Simulation summary

At the rVV10 level, the point defect Se_S in Br1 Lu1 S1 (Pmmn, No. 59) (1 out of 8) shows a substitution energy of 0.76 eV.

At the DFT-HSE06 level, Al1 Ga1 In3 P5 (Pm, No. 6) (remark: doubtful: it includes the strain energy of another functional's geometry) shows a mixing energy relative to In3Al2P5 and In3Ga2P5 in the R3m structure of 0.344 meV atom⁻¹.

According to DFT-HSE06, MgCd2S2Se (Cm) has a cell length a of 15.38 Å, a lattice parameter b of 4.178 Å and a c-axis length of 9.932 Å.

According to MS1, Ta substituting for Zr in ZrNbW4 (F-43m) (1 in 4) (remark: doubtful: it includes the strain energy of another functional's geometry) has a substitution energy of 0.84 eV.

At the DFT-r2SCAN level, Ga2 Ge4 La3 (C2/m, No. 12) shows a cell length a of 11.70 Å, a lattice parameter b of 4.262 Å, a c-axis length of 8.647 Å, a density of 6.563 g cm⁻³, a mean nearest-neighbour distance of 2.726 Å and an interaxial angle β in the conventional cell of 96.33 °.

According to DFT-PBEsol, the point defect O_i^0 in Ni2 Te1 Y5 (Fmmm, No. 69) (32-site supercell) (remark: doubtful: it relaxed to a cell whose proportions differ from the given one's by over 8%) has a N(E) within ~0.4 eV of EF of 0.951 states/eV per atom.

At the DFT-PBEsol level, the point defect V_Ni^0 in Al2 Cu2 Hf2 Ni1 Rh1 (P-4m2, No. 115) (32-site supercell) shows a N(E) within ~0.4 eV of EF of 0.536 states/eV per atom.

At the PBEsol+D3(BJ) level, the (001) surface of rock-salt InAs (Fm-3m) (11.3 Å film) shows a vacuum work function of 4.56 eV. When InAs (zincblende, F-43m) is measured, the work function is 4.55 eV.

According to WC, Cs2 Se2 Sn1 Te2 Zn1 (C2, No. 5) (remark: doubtful: it includes the strain energy of another functional's geometry) has a mixing energy relative to Cs2ZnSnTe4 and Cs2ZnSnSe4 in the I-42m structure of 13.39 meV atom⁻¹.

According to r2SCAN+D3(BJ), 3R-NbSe2 has a cell length a of 3.459 Å and a c-axis length of 19.14 Å. Experimentally, it has a = 3.45 Å (3R).

At the DFT-PBEsol level, Rh2CoAl3 (P4/mmm) shows an average volume per atom of 12.5 Å³/atom.

According to DFT-PBEsol, In2Ga2NAs3 (Pmm2) has an average volume per atom of 21.8 Å³/atom.

According to DFT-r2SCAN, Al2 Ca6 Ga1 La3 N3 (C2/m, No. 12) has an average volume per atom of 24.3 Å³/atom.

At the DFT (LDA) level, a sheet of NbNi2Te2Se (P21/m) (1 layer) shows a vacuum work function of 4.92 eV.

According to DFT-PBEsol, the (010) surface of Bi2InS4Cl (C2/m) (3.9 Å film) has a VBM depth below vacuum of 6.54 eV.

According to DFT-HSE06, the point defect Hf_Zr in Al3 Zn3 Zr2 (Pmmm, No. 47) (1 out of 8) has a substitution energy of 0.42 eV.

According to DFT-PBEsol, Ge1 Li2 Ra1 Se2 Te2 (Fmm2, No. 42) has an electron effective mass of 0.35 mₑ.

According to DFT-PBEsol, C3 Ta2 Zr1 (C2/c, No. 15) has a N(E) within ~0.4 eV of EF of 0.287 states/eV per atom.

At the SevenNet-0+D3(BJ) (machine-learned potential) level, Ti2GeO6 (P42/mnm) shows a lowest zone-center optical phonon frequency (negative if imaginary) of 78.82 cm^-1.

According to DFT-r2SCAN, the point defect P_As (site 2 of 3) in As4 Cu3 Mg1 Sr2 (P-4m2, No. 115) (1 out of 16) has a cell length a of 4.339 Å, a c-axis length of 10.39 Å, a mean dopant-site bond length (CN = 4) of 2.392 Å and a change in average atomic volume of -0.534 %.

At the DFT-HSE06 level, a (1 0 0)-oriented As1 Ca1 K1 surface (P4/nmm, No. 129) (12.7-Å-thick slab) shows a mean nearest-neighbour distance of 3.013 Å, a height difference between the highest and lowest nuclei in the film of 10.27 Å and a shortest nearest-neighbor distance of 2.813 Å.

At the r2SCAN0 level, the point defect S_O in F4 Ir1 O2 Rb2 (C2/m, No. 12) (1 out of 8) (remark: doubtful) shows a calculated maximum gap around the Fermi energy of 2.961 eV.

At the DFT (LDA) level, a (1 1 0)-oriented B1 Cu1 O2 surface (I-42d, No. 122) (9.1-Å-thick slab) shows an electron affinity χ of 4.01 eV.

According to DFT-HSE06, the point defect Ni_Cu in Cu2 O4 Y1 (C2/c, No. 15) (1 out of 8) has a N(E) within ~0.4 eV of EF of 0.000 states/eV per atom, a net spin magnetization integrated over the cell of 3 μ_B and a maximum spin magnetic moment on a single atom of 0.711 μ_B.